Computed values

Formula & Symmetry & Case & Theory & Result \\
\hline
NbO(PO$_{4}$) & Imm2 & temperature: 600 & r2SCAN & lattice thermal conductivity in its best direction at 600 K by the Boltzmann equation in r2SCAN 5.14 W/(m K); mean lattice thermal conductivity with one isotope of each element at 600 K by the Boltzmann equation in r2SCAN 4.64 W/(m K); share of the heat-carrying phonons' scattering that is by four-phonon collisions at 600 K by the Boltzmann equation in r2SCAN 26 %; free path beyond which half of the heat is carried at 600 K by the Boltzmann equation in r2SCAN 5.3 nm \\
Li5Hg2Bi5 & I4mm & - & r²SCAN+rVV10 & formation energy -0.3 eV/atom \\
NaMgIn$_{2}$ & P4/mmm & - & r2SCAN & formation energy -0.2 eV/atom \\
LaBiO$_{2}$Cl$_{2}$ & P4mm & - & PBEsol & volume 19 Å³/atom \\
zinc blende BP & F-43m & - & r2SCAN & hole mass in the heaviest direction 0.35 mₑ; holes' distance to the next band at their edge 0.00 eV; complexity factor of the electrons 8.6 \\
Cs$_{4}$Pd$_{7}$H$_{4}$ & P-3m1 & - & r2SCAN & formation energy -0.2 eV/atom \\
Te$_{6}$O$_{11}$Cl$_{2}$ & P2$_{1}$ & - & r2SCAN & net magnetic moment 0.0 μB/atom \\
TiBi & P4/nmm & - & r2SCAN & net magnetic moment 0.0 μB/atom \\